intermetallic Nb2Co2Al (space group P4/mbm) by DFT-r2SCAN (remark: metallic, and in good metals electrons carry most of the heat) → bulk-to-shear modulus ratio 2.09, longitudinal wave speed cL 6.20 km s⁻¹, shear sound velocity 3.35 km s⁻¹, average sound velocity 3.74 km s⁻¹, Debye temp. 456 K, κ_min 1.2 W m-1 K-1
intermetallic BaMgAgAl2 (space group Imm2) by DFT-r2SCAN (remark: metallic, and in good metals electrons carry most of the heat) → bulk-to-shear modulus ratio 1.78, longitudinal wave speed cL 4.43 km s⁻¹, shear sound velocity 2.51 km s⁻¹, average sound velocity 2.79 km s⁻¹, Debye temp. 284 K, κ_min 0.61 W m-1 K-1
La2YAs3 (space group P-3m1) by r2SCAN+rVV10 (remark: metallic, and in good metals electrons carry most of the heat) → bulk-to-shear modulus ratio 1.57, longitudinal wave speed cL 4.86 km s⁻¹, shear sound velocity 2.85 km s⁻¹, average sound velocity 3.16 km s⁻¹, Debye temp. 311 K, κ_min 0.64 W m-1 K-1
intermetallic Sc5ZrPt4 (space group P4/mmm) by DFT-r2SCAN (remark: metallic, and in good metals electrons carry most of the heat) → bulk-to-shear modulus ratio 2.65, longitudinal wave speed cL 4.32 km s⁻¹, shear sound velocity 2.16 km s⁻¹, average sound velocity 2.42 km s⁻¹, Debye temp. 271 K, κ_min 0.68 W m-1 K-1
ScZrCo2 (space group Fm-3m) by DFT-r2SCAN (remark: metallic, and in good metals electrons carry most of the heat) → bulk-to-shear modulus ratio 1.68, longitudinal wave speed cL 5.76 km s⁻¹, shear sound velocity 3.32 km s⁻¹, average sound velocity 3.69 km s⁻¹, Debye temp. 436 K, κ_min 1.1 W m-1 K-1
DyAu3Al7 (space group R-3c) by DFT-r2SCAN (remark: metallic, and in good metals electrons carry most of the heat) → bulk-to-shear modulus ratio 1.63, longitudinal wave speed cL 5.10 km s⁻¹, shear sound velocity 2.96 km s⁻¹, average sound velocity 3.29 km s⁻¹, Debye temp. 375 K, κ_min 0.90 W m-1 K-1
La6Bi2SbSe3 (space group C2/m) by r2SCAN+rVV10 (remark: metallic, and in good metals electrons carry most of the heat) → bulk-to-shear modulus ratio 1.82, longitudinal wave speed cL 3.97 km s⁻¹, shear sound velocity 2.24 km s⁻¹, average sound velocity 2.49 km s⁻¹, Debye temp. 234 K, κ_min 0.47 W m-1 K-1
intermetallic TaCo6Al5 (space group Cmmm) by DFT-r2SCAN (remark: metallic, and in good metals electrons carry most of the heat) → bulk-to-shear modulus ratio 1.55, longitudinal wave speed cL 6.65 km s⁻¹, shear sound velocity 3.91 km s⁻¹, average sound velocity 4.34 km s⁻¹, Debye temp. 564 K, κ_min 1.5 W m-1 K-1
La6CO2N3 (space group C2/m) by DFT-r2SCAN (remark: metallic, and in good metals electrons carry most of the heat) → bulk-to-shear modulus ratio 1.86, longitudinal wave speed cL 5.58 km s⁻¹, shear sound velocity 3.12 km s⁻¹, average sound velocity 3.48 km s⁻¹, Debye temp. 391 K, κ_min 0.94 W m-1 K-1
intermetallic VPd6Ga (space group P4/mmm) by DFT-r2SCAN (remark: metallic, and in good metals electrons carry most of the heat) → bulk-to-shear modulus ratio 2.86, longitudinal wave speed cL 4.95 km s⁻¹, shear sound velocity 2.42 km s⁻¹, average sound velocity 2.71 km s⁻¹, Debye temp. 331 K, κ_min 0.91 W m-1 K-1
mercury bismuth arsenide HgBiAs (space group Cmcm) by r2SCAN+rVV10 (remark: metallic, and in good metals electrons carry most of the heat) → bulk-to-shear modulus ratio 2.87, longitudinal wave speed cL 2.48 km s⁻¹, shear sound velocity 1.21 km s⁻¹, average sound velocity 1.36 km s⁻¹, Debye temp. 136 K, κ_min 0.31 W m-1 K-1
intermetallic MgRh2Ga5 (space group Immm) by DFT-r2SCAN (remark: metallic, and in good metals electrons carry most of the heat) → bulk-to-shear modulus ratio 2.67, longitudinal wave speed cL 4.30 km s⁻¹, shear sound velocity 2.15 km s⁻¹, average sound velocity 2.41 km s⁻¹, Debye temp. 285 K, κ_min 0.76 W m-1 K-1
Eu4As2O (space group I4/mmm) by r2SCAN+rVV10 → bulk-to-shear modulus ratio 1.64, longitudinal wave speed cL 3.83 km s⁻¹, shear sound velocity 2.23 km s⁻¹, average sound velocity 2.47 km s⁻¹, Debye temp. 251 K, κ_min 0.54 W m-1 K-1
Sr2LaFe2O7 (space group I4/mmm) by r2SCAN+U (remark: metallic, and in good metals electrons carry most of the heat) → bulk-to-shear modulus ratio 1.85, longitudinal wave speed cL 6.66 km s⁻¹, shear sound velocity 3.73 km s⁻¹, average sound velocity 4.16 km s⁻¹, Debye temp. 530 K, κ_min 1.4 W m-1 K-1
K3Ir2O6 (space group R-3) by DFT-r2SCAN → bulk-to-shear modulus ratio 2.45, longitudinal wave speed cL 4.06 km s⁻¹, shear sound velocity 2.09 km s⁻¹, average sound velocity 2.34 km s⁻¹, Debye temp. 275 K, κ_min 0.71 W m-1 K-1
scandium gold telluride Sc7Au2Te2 (space group Imm2) by DFT-r2SCAN (remark: metallic, and in good metals electrons carry most of the heat) → bulk-to-shear modulus ratio 2.00, longitudinal wave speed cL 4.57 km s⁻¹, shear sound velocity 2.50 km s⁻¹, average sound velocity 2.79 km s⁻¹, Debye temp. 292 K, κ_min 0.66 W m-1 K-1
lithium scandium osmium oxide Li4ScOsO6 (space group C2) by DFT-r2SCAN → bulk-to-shear modulus ratio 1.65, longitudinal wave speed cL 5.87 km s⁻¹, shear sound velocity 3.40 km s⁻¹, average sound velocity 3.77 km s⁻¹, Debye temp. 532 K, κ_min 1.6 W m-1 K-1
intermetallic MnAu3 (space group Pmmn) by DFT-r2SCAN (remark: metallic, and in good metals electrons carry most of the heat) → bulk-to-shear modulus ratio 4.38, longitudinal wave speed cL 3.35 km s⁻¹, shear sound velocity 1.40 km s⁻¹, average sound velocity 1.59 km s⁻¹, Debye temp. 184 K, κ_min 0.52 W m-1 K-1
VMgSiO5 (space group P1) by r2SCAN+U → bulk-to-shear modulus ratio 1.78, longitudinal wave speed cL 7.85 km s⁻¹, shear sound velocity 4.45 km s⁻¹, average sound velocity 4.95 km s⁻¹, Debye temp. 677 K, κ_min 2.0 W m-1 K-1
titanium indium antimonide Ti8InSb2 (space group C2/m) by DFT-r2SCAN (remark: metallic, and in good metals electrons carry most of the heat) → bulk-to-shear modulus ratio 2.26, longitudinal wave speed cL 5.23 km s⁻¹, shear sound velocity 2.76 km s⁻¹, average sound velocity 3.08 km s⁻¹, Debye temp. 346 K, κ_min 0.85 W m-1 K-1
lanthanum palladium gold silicide LaPdAuSi2 (space group I-4m2) by DFT-r2SCAN (remark: metallic, and in good metals electrons carry most of the heat) → bulk-to-shear modulus ratio 2.13, longitudinal wave speed cL 4.79 km s⁻¹, shear sound velocity 2.58 km s⁻¹, average sound velocity 2.88 km s⁻¹, Debye temp. 322 K, κ_min 0.78 W m-1 K-1
cesium hafnium fluoride Cs2HfF6 (space group P-3m1) by DFT-r2SCAN → bulk-to-shear modulus ratio 2.03, longitudinal wave speed cL 2.80 km s⁻¹, shear sound velocity 1.53 km s⁻¹, average sound velocity 1.70 km s⁻¹, Debye temp. 188 K, κ_min 0.45 W m-1 K-1
intermetallic TaRh2Au (space group P4/mmm) by DFT-r2SCAN (remark: metallic, and in good metals electrons carry most of the heat) → bulk-to-shear modulus ratio 2.12, longitudinal wave speed cL 5.15 km s⁻¹, shear sound velocity 2.77 km s⁻¹, average sound velocity 3.09 km s⁻¹, Debye temp. 371 K, κ_min 0.97 W m-1 K-1
zirconium vanadium sulfide Zr3VS8 (space group R-3m) by r2SCAN+rVV10 (remark: metallic, and in good metals electrons carry most of the heat) → bulk-to-shear modulus ratio 1.96, longitudinal wave speed cL 4.13 km s⁻¹, shear sound velocity 2.28 km s⁻¹, average sound velocity 2.54 km s⁻¹, Debye temp. 269 K, κ_min 0.61 W m-1 K-1